Relaxed structures from a DFT study of an As dangling bond (backed by three Ga) near the interface of HfO2 on GaAs(110)

They can include metastable forms and reference structures, such as a clean host or a free molecule. Learned potentials proposed many of the starting structures, and made any amorphous part.

A reaction's end (As48Ga48H6Hf39NO78, net moment 1 μB), relaxed in r2SCAN:
220
Lattice="11.3358 0 0 0 12.0234 0 -0.0142 0.5917 27.5038" pbc="T T T"
As 7.111 0.118 0.052
Ga 8.252 2.26 0.111
As 7.535 8.344 0.22
As 1.279 0.135 0.282
As 6.874 4.306 0.285
Ga 2.859 2.057 0.443
As 1.311 4.003 0.437
Ga 2.649 10.159 0.541
Ga 8.84 10.45 0.543
Ga 8.546 6.003 0.573
As 1.283 8.086 0.713
Ga 2.58 6.006 0.798
Ga 5.866 0.195 2.221
As 9.823 2.18 2.205
As 4.324 10.252 2.321
Ga 0.069 0.26 2.392
As 4.312 2.117 2.428
Ga 11.304 4.093 2.445
Ga 5.667 4.166 2.425
Ga 5.691 8.234 2.367
As 4.321 6.2 2.458
As 9.934 6.175 2.551
As 10.021 10.279 2.622
Ga 11.281 8.216 2.695
Ga 8.524 2.161 4.309
As 1.46 0.222 4.421
As 7.088 0.176 4.367
Ga 2.932 2.174 4.448
As 1.466 4.17 4.396
As 7.089 4.154 4.423
As 7.109 8.208 4.385
Ga 2.889 10.235 4.387
Ga 2.877 6.193 4.474
Ga 8.47 6.166 4.497
Ga 8.504 10.232 4.517
As 1.485 8.208 4.553
As 9.942 2.188 6.333
Ga 0.034 0.192 6.445
Ga 5.692 0.186 6.381
Ga 0.037 4.187 6.391
Ga 5.697 4.177 6.45
Ga 5.682 8.213 6.413
As 4.265 10.216 6.413
As 4.28 2.183 6.478
As 4.294 6.19 6.468
As 9.942 6.191 6.452
Ga 0.027 8.199 6.53
As 9.954 10.204 6.491
Ga 8.527 2.19 8.354
As 1.464 4.2 8.377
As 7.103 4.188 8.45
As 7.101 8.213 8.425
Ga 2.843 10.219 8.439
As 7.122 12.195 8.369
As 1.417 0.189 8.481
Ga 2.85 2.176 8.474
Ga 2.876 6.202 8.487
Ga 8.517 6.199 8.454
As 1.454 8.192 8.509
Ga 8.55 10.197 8.502
As 9.981 2.213 10.331
Ga 5.681 12.202 10.348
Ga 0.067 4.212 10.366
Ga 5.638 4.186 10.442
As 9.934 6.185 10.447
Ga 5.654 8.244 10.423
As 4.243 2.166 10.484
As 4.269 6.217 10.506
Ga 0.056 8.154 10.533
As 4.207 10.227 10.459
As 9.998 10.171 10.507
Ga 0.027 12.217 10.54
As 7.278 12.197 12.215
Ga 8.498 2.29 12.251
As 1.522 4.186 12.33
As 7.031 4.205 12.44
Ga 8.387 6.226 12.358
As 7.026 8.242 12.428
Ga 8.571 10.133 12.499
Ga 2.741 10.219 12.492
Ga 2.908 2.146 12.586
Ga 2.974 6.159 12.639
As 1.455 8.126 12.568
As 1.367 12.241 12.636
Ga 5.671 12.121 13.943
As 10.018 2.348 14.198
Ga 11.321 4.511 14.152
As 9.663 6.25 14.413
Ga 11.175 8.202 14.424
As 4.16 10.24 14.405
Ga 5.683 4.183 14.527
Ga 5.649 8.254 14.488
As 4.337 2.083 14.569
Ga 11.114 12.232 14.626
As 4.286 6.205 14.736
As 9.786 10.195 14.679
H 8.964 2.409 15.283
O 1.157 5.071 15.428
O 6.48 11.699 15.601
H 6.626 8.468 15.686
O 7.006 4.15 15.96
O 0.401 8.032 16.32
O 0.067 0.726 16.507
Hf 4.361 11.937 16.625
Hf 8.316 5.639 16.746
Hf 1.568 6.268 16.832
O 8.656 7.902 17.225
O 9.059 3.839 17.3
Hf 10.238 9.073 17.347
O 6.518 6.326 17.447
Hf 7.227 11.632 17.395
O 3.065 1.204 17.457
O 5.838 1.214 17.475
O 2.726 10.763 17.491
Hf 10.375 2.342 17.646
Hf 6.916 2.883 17.619
O 8.509 1.332 17.679
O 2.897 4.935 17.702
O 3.242 7.499 17.653
O 5.363 10.524 17.77
O 8.977 10.673 17.806
O 5.091 3.809 17.881
O 0.235 5.552 18.053
Hf 4.641 5.961 18.057
Hf 1.281 12.199 18.053
O 1.065 2.481 18.195
Hf 3.197 3.035 18.374
Hf 3.705 9.307 18.497
O 0.058 10.427 18.687
O 8.708 5.959 18.756
Hf 7.425 7.585 18.957
O 10.792 0.941 19.126
O 10.622 7.949 19.068
O 5.295 7.804 19.266
O 7.247 11.774 19.494
Hf 9.319 11.685 19.616
O 7.157 3.236 19.654
O 10.407 3.472 19.671
Hf 10.545 5.939 19.651
O 2.152 9.083 19.879
O 7.737 9.286 19.913
O 1.922 0.69 19.969
O 4.327 2.17 20.025
O 2.242 3.773 20.038
O 4.933 5.279 20.011
O 4.221 10.339 20.239
Hf 0.713 2.424 20.431
Hf 0.167 9.159 20.392
Hf 6.286 10.451 20.682
Hf 8.77 3.397 20.935
Hf 5.518 3.482 20.948
O 7.259 6.837 20.856
O 8.915 1.253 20.972
O 0.67 6.403 21.041
O 10.136 10.611 21.109
Hf 3.482 0.596 21.217
O 9.41 5.284 21.24
Hf 5.279 6.84 21.336
O 3.297 7.075 21.463
O 5.425 12.129 21.549
Hf 2.264 5.176 21.556
O 10.034 8.04 21.703
Hf 3.14 9.167 21.77
O 5.317 8.839 21.97
O 0.145 1.283 22.07
O 0.886 3.704 22.104
O 7.212 4.338 22.122
O 4.098 4.289 22.241
O 1.142 8.917 22.246
O 7.533 10.867 22.354
O 3.003 11.082 22.533
O 2.883 1.88 22.552
Hf 8.185 6.258 22.603
O 5.918 2.324 22.686
Hf 9.181 9.572 22.759
Hf 9.652 0.881 22.862
O 9.312 2.983 22.86
Hf 0.201 7.257 23.078
O 5.91 6.504 23.234
O 1.777 5.892 23.385
O 7.743 8.261 23.404
Hf 6.219 12.307 23.352
O 9.995 6.052 23.626
Hf 0.936 2.404 23.734
O 10.022 11.137 23.813
Hf 4.199 3.023 23.946
O 7.889 1.12 24.047
Hf 7.587 3.161 24.007
O 3.504 8.841 23.957
Hf 5.85 8.662 24.108
O 5.399 10.651 24.14
O 10.261 8.612 24.193
O 4.558 0.962 24.474
O 7.825 5.284 24.495
Hf 3.387 11.362 24.523
O 10.697 1.45 24.601
O 1.72 12.474 24.638
O 2.415 3.186 24.843
O 3.987 5.008 24.785
O 0.187 4.185 24.871
O 5.904 3.478 25.016
Hf 5.804 5.62 25.186
O 0.849 7.275 25.168
Hf 2.017 5.228 25.281
O 0.975 9.88 25.323
Hf 9.827 5.039 25.359
Hf 11.32 11.68 25.381
O 5.445 7.478 25.627
Hf 2.524 8.513 25.66
O 8.816 3.329 25.8
Hf 10.68 8.585 26.102
H 6.865 10.609 26.14
N 6.538 9.64 26.2
O 3.452 10.293 26.311
O 3.019 6.725 26.432
H 8.652 8.688 26.459
H 5.575 9.757 26.531
O 9.839 6.643 26.616
O 10.144 10.556 26.681
H 3.911 2.668 26.808

A reaction's end (As48Ga48H6Hf39NO78, net moment 1 μB), relaxed in r2SCAN:
220
Lattice="11.3358 0 0 0 12.0234 0 -0.0142 0.5917 27.5038" pbc="T T T"
As 7.157 0.154 0.074
H 5.376 10.121 0.102
Ga 8.266 2.306 0.154
As 1.243 0.137 0.313
As 6.93 4.377 0.304
Ga 2.869 2.048 0.446
As 1.376 4.045 0.446
Ga 2.594 10.16 0.593
Ga 8.75 10.358 0.589
Ga 8.57 6.129 0.683
As 1.269 8.073 0.706
As 7.461 8.289 0.669
Ga 2.658 6.054 0.786
Ga 5.873 0.191 2.234
As 9.869 2.197 2.23
Ga 0.064 0.25 2.441
As 4.33 2.119 2.432
Ga 5.684 4.179 2.423
As 4.327 10.22 2.378
Ga 0.06 4.075 2.501
As 4.36 6.225 2.494
Ga 5.804 8.228 2.494
As 10.026 6.105 2.612
As 10.042 10.262 2.625
Ga 11.29 8.187 2.728
Ga 8.544 2.162 4.322
As 7.117 0.164 4.375
As 1.537 4.146 4.448
As 7.105 4.15 4.434
Ga 2.903 10.233 4.428
As 1.486 0.218 4.454
Ga 2.978 2.155 4.477
Ga 8.515 6.146 4.526
Ga 2.915 6.188 4.496
As 7.15 8.189 4.525
Ga 8.538 10.216 4.536
As 1.514 8.198 4.572
Ga 5.732 0.167 6.397
As 9.962 2.181 6.353
Ga 0.068 4.172 6.414
As 4.295 10.204 6.448
Ga 0.056 0.188 6.468
As 4.324 2.163 6.504
Ga 5.722 4.17 6.464
As 4.321 6.182 6.505
As 9.975 6.174 6.487
Ga 0.052 8.188 6.543
Ga 5.716 8.2 6.5
As 9.984 10.198 6.515
Ga 8.549 2.18 8.37
As 1.491 4.184 8.401
As 7.154 12.179 8.388
Ga 2.877 2.162 8.487
As 7.126 4.178 8.467
Ga 2.899 6.188 8.512
Ga 8.544 6.185 8.48
As 1.479 8.18 8.527
As 7.13 8.201 8.498
Ga 2.867 10.209 8.458
Ga 8.58 10.183 8.524
As 1.442 12.202 8.504
As 10.004 2.2 10.35
Ga 0.09 4.196 10.381
Ga 5.703 12.188 10.355
As 4.268 2.152 10.498
Ga 5.656 4.175 10.45
As 4.288 6.205 10.541
As 9.96 6.17 10.471
Ga 0.082 8.139 10.545
Ga 5.674 8.231 10.473
As 4.229 10.215 10.481
As 10.025 10.156 10.531
Ga 0.049 12.204 10.554
As 7.296 12.184 12.224
Ga 8.517 2.275 12.263
As 1.545 4.167 12.344
As 7.053 4.189 12.444
Ga 8.405 6.211 12.371
As 7.047 8.228 12.476
Ga 8.587 10.122 12.508
Ga 2.759 10.204 12.501
Ga 2.927 2.127 12.59
As 1.477 8.11 12.585
As 1.388 12.226 12.649
Ga 2.992 6.14 12.672
Ga 5.678 12.102 13.937
As 10.037 2.334 14.214
Ga 0.005 4.495 14.155
As 9.685 6.235 14.421
Ga 11.187 8.195 14.421
As 4.168 10.225 14.42
Ga 5.707 4.156 14.521
Ga 5.669 8.248 14.527
As 4.351 2.064 14.574
Ga 11.137 12.22 14.625
As 9.804 10.19 14.687
As 4.327 6.179 14.77
H 8.989 2.386 15.306
O 1.188 5.069 15.418
O 6.494 11.688 15.594
H 6.608 8.489 15.751
O 7.029 4.121 15.951
O 0.4 8.025 16.323
O 0.071 0.719 16.516
Hf 4.36 11.941 16.619
Hf 8.327 5.616 16.734
Hf 1.544 6.263 16.834
O 8.654 7.894 17.211
O 9.055 3.824 17.317
Hf 10.229 9.068 17.33
O 6.523 6.297 17.42
Hf 7.226 11.617 17.382
O 3.068 1.199 17.47
O 5.842 1.198 17.472
O 2.717 10.76 17.473
Hf 10.378 2.336 17.637
Hf 6.909 2.872 17.615
O 3.218 7.499 17.613
O 8.518 1.316 17.684
O 2.864 4.932 17.728
O 5.072 3.786 17.826
O 5.363 10.518 17.776
O 8.969 10.66 17.813
O 0.194 5.527 18.026
Hf 4.622 5.949 17.986
Hf 1.283 12.197 18.057
O 1.066 2.478 18.2
Hf 3.191 3.033 18.382
Hf 3.687 9.301 18.464
O 8.7 5.956 18.745
O 0.049 10.432 18.682
Hf 7.402 7.57 18.921
O 10.796 0.948 19.132
O 10.625 7.939 19.052
O 5.258 7.754 19.215
O 7.242 11.798 19.488
Hf 10.531 5.928 19.637
Hf 9.316 11.701 19.599
O 7.136 3.226 19.654
O 10.404 3.474 19.681
O 2.132 9.065 19.852
O 7.676 9.276 19.874
O 1.908 0.682 19.983
O 4.323 2.15 20.032
O 4.901 5.22 19.965
O 2.233 3.75 20.059
O 4.181 10.367 20.206
Hf 0.699 2.416 20.44
Hf 0.144 9.159 20.373
Hf 6.259 10.479 20.627
O 7.224 6.816 20.818
Hf 8.757 3.395 20.928
O 8.915 1.257 20.969
Hf 5.511 3.455 20.965
O 0.645 6.376 21.046
O 10.115 10.611 21.092
Hf 3.471 0.594 21.227
O 9.383 5.288 21.222
Hf 5.234 6.782 21.247
O 3.262 7.058 21.429
Hf 2.243 5.164 21.565
O 5.404 12.112 21.586
O 10.027 8.044 21.679
Hf 3.104 9.155 21.724
O 5.266 8.814 21.849
O 0.148 1.281 22.092
O 0.873 3.694 22.124
O 7.197 4.335 22.12
O 4.093 4.286 22.247
O 1.12 8.912 22.233
O 7.512 10.858 22.321
O 3.018 11.057 22.544
O 2.889 1.857 22.591
Hf 8.154 6.254 22.57
O 5.911 2.314 22.707
Hf 9.167 9.575 22.734
Hf 9.649 0.89 22.859
O 9.303 2.989 22.852
Hf 0.168 7.243 23.063
O 5.834 6.499 23.18
O 7.708 8.261 23.301
O 1.765 5.899 23.388
Hf 6.239 12.279 23.374
O 9.972 6.033 23.601
Hf 0.918 2.42 23.759
O 9.993 11.14 23.808
Hf 5.773 8.616 23.883
O 3.509 8.793 23.917
O 7.888 1.13 24.042
Hf 4.215 3.049 23.968
Hf 7.589 3.176 24.022
O 10.185 8.58 24.191
O 5.506 10.594 24.249
O 4.585 0.958 24.499
O 7.792 5.328 24.481
Hf 3.361 11.426 24.517
O 10.674 1.455 24.616
O 1.671 12.458 24.66
O 2.413 3.218 24.836
O 4.001 5.043 24.812
O 0.174 4.221 24.906
O 5.911 3.53 25.023
Hf 5.819 5.686 25.219
O 0.826 7.273 25.162
Hf 2.023 5.255 25.296
O 0.863 9.867 25.293
Hf 9.802 5.087 25.372
Hf 11.251 11.679 25.413
O 5.727 7.63 25.567
Hf 2.459 8.552 25.608
O 8.807 3.372 25.786
Hf 10.662 8.583 26.097
H 6.058 10.494 26.145
O 3.27 10.358 26.251
O 3.096 6.822 26.393
O 9.76 6.746 26.583
O 10.005 10.457 26.632
H 3.904 2.594 26.79
H 5.191 9.272 26.811
N 5.822 10.032 27.015

A reaction's end (As48Ga48H6Hf39NO78, net moment 1 μB), relaxed in r2SCAN:
220
Lattice="11.3358 0 0 0 12.0234 0 -0.0142 0.5917 27.5038" pbc="T T T"
As 7.126 0.121 0.046
Ga 8.256 2.282 0.116
As 1.271 0.11 0.293
As 6.905 4.355 0.275
Ga 2.837 2.054 0.439
As 1.279 4.006 0.438
Ga 8.49 6.171 0.538
As 7.36 8.388 0.48
Ga 2.667 10.149 0.562
Ga 8.809 10.399 0.553
As 1.308 8.075 0.729
Ga 2.584 5.984 0.821
Ga 5.86 0.196 2.215
As 9.82 2.178 2.212
Ga 0.06 0.256 2.404
As 4.31 2.129 2.415
Ga 5.675 4.181 2.41
Ga 5.698 8.252 2.389
As 4.317 10.256 2.353
Ga 11.279 4.107 2.459
As 4.324 6.207 2.473
As 9.909 6.178 2.521
As 10.026 10.267 2.614
Ga 11.278 8.195 2.704
Ga 8.518 2.16 4.315
As 1.457 0.227 4.429
As 7.085 0.174 4.363
Ga 2.929 2.182 4.442
As 1.462 4.176 4.395
As 7.087 4.154 4.419
As 7.102 8.206 4.414
Ga 2.88 10.243 4.398
Ga 2.879 6.195 4.479
Ga 8.47 6.167 4.489
Ga 8.502 10.227 4.513
As 1.484 8.208 4.559
As 9.939 2.19 6.339
Ga 0.03 0.196 6.449
Ga 5.69 0.183 6.381
Ga 0.036 4.188 6.392
Ga 5.696 4.177 6.448
As 9.939 6.191 6.448
Ga 5.681 8.214 6.429
As 4.26 10.215 6.424
As 4.279 2.183 6.474
As 4.293 6.19 6.476
Ga 0.025 8.199 6.531
As 9.953 10.206 6.49
Ga 8.524 2.19 8.357
As 1.463 4.198 8.38
As 7.101 4.187 8.45
As 7.101 8.212 8.437
Ga 2.841 10.218 8.445
As 7.121 12.194 8.369
As 1.416 0.188 8.486
Ga 2.85 2.175 8.473
Ga 2.876 6.2 8.49
Ga 8.516 6.197 8.452
As 1.452 8.19 8.513
Ga 8.549 10.196 8.502
As 9.98 2.211 10.335
Ga 5.681 12.198 10.349
Ga 0.067 4.208 10.368
Ga 5.638 4.184 10.444
As 9.934 6.182 10.448
Ga 5.656 8.241 10.433
As 4.244 2.163 10.485
As 4.27 6.215 10.511
Ga 0.056 8.151 10.534
As 4.208 10.224 10.464
As 9.999 10.168 10.509
Ga 0.027 12.215 10.543
As 7.279 12.192 12.217
Ga 8.498 2.285 12.255
As 1.524 4.181 12.332
As 7.032 4.202 12.443
Ga 8.39 6.221 12.36
As 7.028 8.237 12.439
Ga 8.574 10.128 12.502
Ga 2.744 10.215 12.495
Ga 2.912 2.142 12.588
Ga 2.977 6.154 12.64
As 1.458 8.121 12.569
As 1.371 12.238 12.638
Ga 5.673 12.116 13.944
As 10.02 2.338 14.202
Ga 11.324 4.499 14.155
As 9.67 6.243 14.413
Ga 11.183 8.195 14.425
As 4.161 10.235 14.41
Ga 5.686 4.177 14.531
Ga 5.65 8.249 14.497
As 4.34 2.078 14.574
Ga 11.123 12.225 14.627
As 4.285 6.199 14.742
As 9.794 10.189 14.683
H 8.966 2.397 15.288
O 1.156 5.049 15.439
O 6.486 11.691 15.603
H 6.619 8.464 15.702
O 7.015 4.144 15.964
O 0.413 8.021 16.322
O 0.083 0.721 16.51
Hf 4.373 11.929 16.626
Hf 8.328 5.629 16.744
Hf 1.586 6.257 16.828
O 8.67 7.892 17.224
O 9.074 3.831 17.299
Hf 10.251 9.064 17.346
Hf 7.239 11.626 17.393
O 3.082 1.196 17.467
O 5.854 1.209 17.476
O 6.531 6.317 17.453
O 2.738 10.755 17.495
Hf 10.391 2.336 17.644
Hf 6.931 2.876 17.623
O 8.527 1.324 17.683
O 2.913 4.925 17.704
O 3.257 7.491 17.66
O 5.376 10.52 17.778
O 8.987 10.663 17.806
O 5.108 3.802 17.889
O 0.262 5.549 18.064
Hf 4.654 5.953 18.064
Hf 1.297 12.195 18.058
O 1.083 2.474 18.199
Hf 3.216 3.027 18.38
Hf 3.715 9.3 18.5
O 0.065 10.424 18.691
O 8.727 5.95 18.755
Hf 7.442 7.576 18.956
O 10.81 0.936 19.129
O 10.632 7.945 19.072
O 5.309 7.795 19.273
O 7.262 11.773 19.494
Hf 9.337 11.678 19.61
O 7.171 3.231 19.659
O 10.423 3.466 19.669
Hf 10.561 5.935 19.653
O 2.161 9.079 19.881
O 7.744 9.278 19.908
O 1.939 0.684 19.976
O 4.347 2.161 20.037
O 2.261 3.765 20.044
O 4.937 5.269 20.023
O 4.234 10.327 20.243
Hf 0.729 2.42 20.43
Hf 0.175 9.156 20.395
Hf 6.299 10.451 20.673
Hf 8.788 3.389 20.933
O 7.276 6.823 20.853
O 8.933 1.248 20.969
Hf 5.535 3.472 20.962
O 0.687 6.399 21.048
O 10.142 10.604 21.109
Hf 3.495 0.596 21.23
O 9.431 5.275 21.243
Hf 5.296 6.84 21.332
O 3.313 7.072 21.476
Hf 2.285 5.169 21.56
O 5.433 12.11 21.572
O 10.047 8.036 21.71
Hf 3.152 9.164 21.772
O 5.334 8.837 21.983
O 0.162 1.283 22.072
O 0.894 3.704 22.104
O 7.233 4.322 22.129
O 1.155 8.915 22.249
O 4.109 4.27 22.252
O 7.552 10.863 22.342
O 3.021 11.077 22.54
O 2.885 1.876 22.561
Hf 8.202 6.244 22.602
O 5.93 2.308 22.696
Hf 9.194 9.569 22.773
Hf 9.67 0.876 22.853
O 9.335 2.973 22.859
Hf 0.22 7.249 23.072
O 5.928 6.489 23.227
O 1.792 5.88 23.389
O 7.764 8.229 23.397
Hf 6.24 12.29 23.37
O 10.012 6.051 23.636
Hf 0.935 2.411 23.733
O 10.104 11.135 23.784
O 7.915 1.114 24.044
Hf 4.209 3.005 23.955
Hf 7.612 3.156 24.013
O 3.511 8.866 23.958
Hf 5.88 8.657 24.096
O 10.285 8.605 24.199
O 5.436 10.635 24.186
O 4.563 0.94 24.475
O 7.84 5.283 24.497
Hf 3.399 11.332 24.533
O 10.712 1.44 24.612
O 1.728 12.45 24.646
O 2.414 3.175 24.845
O 3.996 4.987 24.793
H 8.259 10.399 24.817
O 0.182 4.198 24.881
O 5.922 3.475 25.014
Hf 5.808 5.612 25.186
O 0.898 7.279 25.167
Hf 2.026 5.214 25.288
Hf 9.828 5.068 25.383
O 1.022 9.875 25.353
Hf 0.006 11.677 25.39
O 5.386 7.475 25.587
Hf 2.593 8.487 25.683
O 8.837 3.342 25.799
Hf 10.773 8.58 26.091
N 6.514 9.574 26.334
O 3.484 10.273 26.334
H 6.75 10.569 26.306
O 3.034 6.689 26.456
H 5.514 9.598 26.549
O 9.768 6.779 26.552
O 10.064 10.448 26.622
H 3.887 2.662 26.8

A reaction's end (As48Ga48H6Hf39NO78, net moment 1 μB), relaxed in HSE06:
220
Lattice="11.3358 0 0 0 12.0234 0 -0.0142 0.5917 27.5038" pbc="T T T"
As 7.093 0.073 0.045
Ga 8.222 2.261 0.099
As 1.26 0.107 0.303
As 6.911 4.358 0.278
Ga 2.847 2.048 0.431
As 1.347 4.039 0.437
Ga 2.675 10.158 0.56
Ga 8.752 10.346 0.564
Ga 8.547 6.113 0.651
As 1.311 8.083 0.72
Ga 2.645 6.031 0.787
As 7.413 8.256 0.828
Ga 5.859 0.166 2.225
As 9.826 2.162 2.193
Ga 0.044 0.231 2.41
As 4.317 2.103 2.415
Ga 5.685 4.156 2.412
As 4.314 10.231 2.376
Ga 0.007 4.055 2.466
As 4.32 6.174 2.514
Ga 5.668 8.209 2.537
As 9.992 6.11 2.589
As 10.014 10.227 2.621
Ga 11.294 8.169 2.713
Ga 8.534 2.146 4.309
As 1.45 0.203 4.438
As 7.096 0.158 4.366
As 1.483 4.128 4.424
As 7.093 4.134 4.426
Ga 2.882 10.228 4.412
Ga 2.947 2.144 4.452
Ga 8.487 6.14 4.514
Ga 2.871 6.161 4.503
As 7.115 8.181 4.516
Ga 8.506 10.206 4.536
As 1.495 8.189 4.572
As 9.938 2.17 6.345
Ga 5.705 0.161 6.388
Ga 0.04 4.16 6.407
As 4.266 10.199 6.439
Ga 0.033 0.181 6.462
As 4.292 2.155 6.485
Ga 5.7 4.157 6.455
As 4.295 6.168 6.497
As 9.95 6.168 6.473
Ga 0.03 8.18 6.54
Ga 5.682 8.193 6.498
As 9.961 10.189 6.507
Ga 8.526 2.174 8.363
As 1.469 4.179 8.39
As 7.128 12.175 8.378
Ga 2.856 2.157 8.48
As 7.104 4.171 8.459
Ga 2.878 6.182 8.506
Ga 8.521 6.179 8.47
As 1.459 8.176 8.52
As 7.109 8.196 8.486
Ga 2.845 10.206 8.455
Ga 8.556 10.181 8.518
As 1.418 12.198 8.498
As 9.984 2.2 10.34
Ga 0.071 4.195 10.374
Ga 5.637 4.173 10.447
Ga 5.684 12.186 10.352
As 4.248 2.15 10.491
As 4.271 6.204 10.527
As 9.941 6.169 10.46
Ga 0.063 8.138 10.538
Ga 5.654 8.233 10.465
As 4.207 10.216 10.477
As 10.007 10.156 10.52
Ga 0.03 12.205 10.553
As 7.29 12.183 12.211
Ga 8.498 2.281 12.255
As 1.532 4.17 12.334
As 7.031 4.194 12.445
Ga 8.389 6.213 12.362
As 7.03 8.23 12.463
Ga 8.577 10.119 12.505
Ga 2.742 10.21 12.502
Ga 2.913 2.13 12.589
As 1.463 8.113 12.572
As 1.369 12.232 12.647
Ga 2.978 6.144 12.653
Ga 5.682 12.103 13.936
As 10.021 2.347 14.199
Ga -0.003 4.504 14.152
As 9.676 6.246 14.407
Ga 11.185 8.2 14.418
As 4.163 10.236 14.413
Ga 5.688 4.167 14.531
Ga 5.648 8.249 14.515
As 4.35 2.062 14.563
Ga 11.124 12.237 14.63
As 9.801 10.197 14.676
As 4.293 6.19 14.751
H 8.977 2.409 15.294
O 1.161 5.066 15.428
O 6.471 11.692 15.607
H 6.608 8.466 15.731
O 7.008 4.139 15.96
O 0.403 8.031 16.309
O 0.075 0.74 16.508
Hf 4.364 11.947 16.624
Hf 8.319 5.63 16.733
Hf 1.569 6.272 16.822
O 8.655 7.902 17.209
O 9.046 3.829 17.303
Hf 10.232 9.072 17.327
O 6.526 6.309 17.444
Hf 7.225 11.625 17.392
O 3.072 1.217 17.459
O 5.851 1.209 17.474
O 2.734 10.78 17.489
Hf 10.379 2.349 17.647
Hf 6.914 2.881 17.62
O 3.235 7.505 17.637
O 8.524 1.323 17.695
O 2.894 4.939 17.698
O 5.366 10.534 17.782
O 8.97 10.661 17.806
O 5.09 3.804 17.873
O 0.244 5.553 18.047
Hf 4.633 5.963 18.026
Hf 1.292 12.221 18.051
O 1.071 2.482 18.197
Hf 3.192 3.046 18.378
Hf 3.7 9.312 18.488
O 8.73 5.97 18.727
O 0.047 10.448 18.674
Hf 7.418 7.575 18.933
O 10.647 7.958 19.043
O 10.81 0.955 19.125
O 5.278 7.787 19.234
O 7.268 11.777 19.489
Hf 10.553 5.953 19.633
Hf 9.335 11.706 19.587
O 7.148 3.233 19.657
O 10.405 3.46 19.661
O 2.155 9.091 19.868
O 7.693 9.266 19.908
O 1.919 0.705 19.976
O 4.314 2.183 20.031
O 2.228 3.778 20.039
O 4.886 5.268 19.993
O 4.207 10.356 20.229
Hf 0.71 2.429 20.435
Hf 0.176 9.176 20.367
Hf 6.272 10.472 20.653
O 7.229 6.765 20.791
Hf 8.767 3.387 20.921
Hf 5.507 3.491 20.945
O 8.923 1.252 20.977
O 0.673 6.393 21.036
O 10.127 10.623 21.089
Hf 3.47 0.617 21.231
O 9.414 5.274 21.21
Hf 5.258 6.842 21.286
O 3.285 7.087 21.453
O 5.418 12.151 21.538
Hf 2.265 5.178 21.555
O 10.096 8.064 21.651
Hf 3.132 9.183 21.77
O 5.309 8.847 21.9
O 0.135 1.305 22.09
O 0.886 3.707 22.109
O 7.208 4.32 22.109
O 4.099 4.304 22.241
O 1.143 8.933 22.232
O 7.48 10.825 22.366
O 2.989 11.102 22.535
O 2.873 1.894 22.573
Hf 8.175 6.224 22.554
O 5.889 2.342 22.701
Hf 9.197 9.57 22.7
Hf 9.644 0.908 22.875
O 9.293 2.992 22.857
Hf 0.203 7.261 23.044
O 5.881 6.533 23.196
O 7.787 8.19 23.166
Hf 6.189 12.328 23.347
O 1.761 5.899 23.374
O 9.987 6.072 23.61
Hf 0.925 2.43 23.746
O 9.966 11.151 23.831
Hf 5.952 8.744 23.941
O 3.504 8.842 23.931
O 7.863 1.137 24.035
Hf 4.203 3.071 23.956
Hf 7.573 3.187 24.015
O 5.328 10.684 24.123
O 10.242 8.618 24.178
O 4.55 1.003 24.486
O 7.808 5.323 24.471
Hf 3.373 11.412 24.53
O 10.682 1.459 24.617
O 1.67 12.492 24.65
O 2.404 3.247 24.828
O 3.99 5.073 24.778
O 0.164 4.248 24.908
O 5.9 3.572 25.005
H 8.24 10.417 25.097
Hf 5.799 5.735 25.168
O 0.903 7.305 25.16
Hf 2.022 5.274 25.281
N 7.441 9.829 25.332
O 0.976 9.906 25.329
Hf 9.794 5.106 25.364
Hf 11.295 11.692 25.4
O 5.731 7.671 25.565
Hf 2.587 8.56 25.654
O 8.801 3.378 25.784
H 6.856 10.418 25.925
H 7.784 9.101 25.951
Hf 10.781 8.577 26.072
O 3.429 10.345 26.3
O 3.126 6.786 26.42
O 9.746 6.801 26.564
O 10.033 10.424 26.633
H 3.893 2.615 26.781
